Simulation summary

Hf₂V₃Co (space group #166) by PBEsol -> atomic volume 15.0 Å^3/atom
Ba₂Al₂O₅ (space group #71) by MACE-MPA-0 (machine-learned potential) -> atomic volume 23.3 Å^3/atom